{"formula": "rhombohedral Ba2BiTaO6", "case": "potassium substituting for barium, 1 in 6", "xc": "RPBE", "remark": "doubtful", "net spin moment of the cell [μB]": 0.326, "largest spin moment on one atom [μB]": 0.028}
{"formula": "In2Ga2PAs3", "sg": "R3m", "case": "neutral As vacancy (next to 4 Ga), 32-atom cell", "xc": "PBEsol+D3(BJ)", "remark": "doubtful", "net spin moment of the cell [μB]": 0.001, "largest spin moment on one atom [μB]": 0.000}
{"formula": "Cd5HgS3Te3", "sg": "P3m1", "case": "Sb substituting for Te (site 2 of 3), 1 in 9", "xc": "PBEsol", "remark": "doubtful: the moment doesn't fit the electron count, so bands are partly filled on this k-mesh", "net spin moment of the cell [μB]": 0.739, "largest spin moment on one atom [μB]": 0.107}
{"formula": "BaSrTi2O6", "sg": "R3m, rhombohedral", "case": "neutral vacant titanium site (site 1 of 2), 30-atom cell", "xc": "PBE", "remark": "doubtful: the moment doesn't fit the electron count, so bands are partly filled on this k-mesh", "net spin moment of the cell [μB]": 2.525, "largest spin moment on one atom [μB]": 0.497}
{"formula": "Si2GeN4", "sg": "P21/m, monoclinic", "case": "carbon substituting for nitrogen (site 2 of 4), 1 in 16", "xc": "revPBE+D3(BJ)", "net spin moment of the cell [μB]": 1, "largest spin moment on one atom [μB]": 0.799}
{"formula": "Sn4SSe7", "sg": "P3m1", "case": "Cl substituting for Se (site 5 of 7), 1 in 21", "xc": "PBE+D3(BJ)", "remark": "doubtful", "net spin moment of the cell [μB]": 0.263, "largest spin moment on one atom [μB]": 0.019}
{"formula": "LaY2AlO6", "sg": "R3, rhombohedral", "case": "nitrogen substituting for oxygen (next to 1 Al, 1 La and 2 Y), 8.33% N", "xc": "PW91", "net spin moment of the cell [μB]": 1, "largest spin moment on one atom [μB]": 0.728}
{"formula": "CrFeO3", "sg": "R-3, rhombohedral", "case": "nickel substituting for iron, 1 in 8", "xc": "r²SCAN+rVV10", "net spin moment of the cell [μB]": 14, "largest spin moment on one atom [μB]": 3.765}
{"formula": "ordered In0.5Ga0.5S", "sg": "P-6m2, hexagonal", "case": "neutral vacant gallium site, 32-atom cell", "xc": "PBE+D3", "remark": "doubtful: the moment doesn't fit the electron count, so bands are partly filled on this k-mesh", "net spin moment of the cell [μB]": 0.799, "largest spin moment on one atom [μB]": 0.117}
{"formula": "YSc3AlN5", "sg": "Cm, monoclinic", "case": "manganese substituting for scandium (site 3 of 3), 1 in 9", "xc": "LDA", "remark": "doubtful: the moment doesn't fit the electron count, so bands are partly filled on this k-mesh", "net spin moment of the cell [μB]": 3.286, "largest spin moment on one atom [μB]": 3.141}
{"formula": "Al5BP6", "sg": "Cm, monoclinic", "case": "neutral aluminum self-interstitial, 36-atom cell", "xc": "PBE+D3(BJ)", "remark": "doubtful", "net spin moment of the cell [μB]": 0.224, "largest spin moment on one atom [μB]": 0.079}
{"formula": "dolomite (CaMgC2O6)", "case": "neutral vacant carbon site, 40-atom cell", "xc": "r²SCAN", "net spin moment of the cell [μB]": 2, "largest spin moment on one atom [μB]": 0.575}
{"formula": "rhombohedral BaTiO3", "case": "neutral vacant barium site, 35-atom cell", "xc": "PBE", "net spin moment of the cell [μB]": 2, "largest spin moment on one atom [μB]": 0.125}
{"formula": "SiGe5N8", "sg": "Pm", "case": "Sb substituting for Ge (site 2 of 5), 20% Sb", "xc": "PBEsol+D3(BJ)", "net spin moment of the cell [μB]": 0.954, "largest spin moment on one atom [μB]": 0.394}
{"formula": "ZrTiSn2S8", "sg": "P3m1", "case": "Ga substituting for Sn (site 2 of 2), 1 in 6", "xc": "HSEsol", "remark": "doubtful", "net spin moment of the cell [μB]": 0.500, "largest spin moment on one atom [μB]": 0.070}
{"formula": "CdMnSeTe", "sg": "Cm, monoclinic", "case": "chlorine substituting for selenium, 1 in 8", "xc": "PBEsol", "remark": "doubtful", "net spin moment of the cell [μB]": 0.001, "largest spin moment on one atom [μB]": 3.914}
{"formula": "marcasite-type RuSb2", "sg": "Pnnm, orthorhombic", "case": "cobalt substituting for ruthenium, 1 in 8", "xc": "PBEsol", "net spin moment of the cell [μB]": 0.998, "largest spin moment on one atom [μB]": 0.673}
{"formula": "willemite-II Si3N4", "sg": "I-43d", "case": "Al substituting for Si, 1 in 12", "xc": "PBE+D3(BJ)", "net spin moment of the cell [μB]": 1, "largest spin moment on one atom [μB]": 0.102}
{"formula": "Na3Cl2Br", "sg": "I4/mmm, tetragonal", "case": "neutral vacant chlorine site, 30-atom cell", "xc": "PBEsol+D3", "net spin moment of the cell [μB]": 1, "largest spin moment on one atom [μB]": 0.149}
{"formula": "SiC7", "sg": "P-42m, tetragonal", "case": "neutral hydrogen interstitial defect, under +0.8% of biaxial strain in the (001) plane, 32-atom cell", "xc": "vdW-DF-cx", "net spin moment of the cell [μB]": 1, "largest spin moment on one atom [μB]": 0.310}
{"formula": "Li8BC7", "sg": "Fmm2, orthorhombic", "case": "close pair", "xc": "PBEsol", "net spin moment of the cell [μB]": 2, "largest spin moment on one atom [μB]": 0.234, "interaction energy of the pair (negative for attraction) [eV]": -0.654}
{"formula": "HfZr2TiO8", "sg": "C222, orthorhombic", "case": "vanadium substituting for zirconium, 25% V", "xc": "PBE", "net spin moment of the cell [μB]": 1, "largest spin moment on one atom [μB]": 1.047}
{"formula": "InGa3Se3S", "sg": "P3m1", "case": "Sn substituting for Ga (next to 1 Ga and 3 S), 1 in 12", "xc": "LDA", "remark": "doubtful", "net spin moment of the cell [μB]": 0.001, "largest spin moment on one atom [μB]": 0.000}
{"formula": "Ba2SnO4", "sg": "I4/mmm", "case": "In substituting for Sn, 1 in 5", "xc": "PBE", "net spin moment of the cell [μB]": 0.995, "largest spin moment on one atom [μB]": 0.077}